According to r²SCAN, a monoclinic Ta$_3$Al$_2$Si$_4$(20$\bar{1}$) slab in C2 has an E$_{vac}$ − E$_F$ of 4.3 eV. According to r²SCAN, a triclinic La$_3$CoCu(110) slab in P$\bar{1}$ (without spin polarization) has an E$_{vac}$ − E$_F$ of 2.6 eV. At the r²SCAN level, the (110) surface of Ti2Cu3 in I4/mmm shows an E$_{vac}$ − E$_F$ of 4.4 eV. According to r²SCAN, an orthorhombic Mn$_2$FeAl(100) slab in Imm2 has an E$_{vac}$ − E$_F$ of 4.0 eV. According to r²SCAN, an orthorhombic BaIn$_6$(100) slab in Cmmm has an E$_{vac}$ − E$_F$ of 3.7 eV. According to r²SCAN, a tetragonal Nb$_4$CoSi(102) slab in P4/mcc (without spin polarization) has an E$_{vac}$ − E$_F$ of 3.8 eV. At the r²SCAN level, a cubic Hf$_2$MoIn(331) slab in Fm$\bar{3}$m shows an E$_{vac}$ − E$_F$ of 4.2 eV. According to PBEsol, a tetragonal RhCu$_8$(301) slab in I4/mmm has an E$_{vac}$ − E$_F$ of 5.0 eV.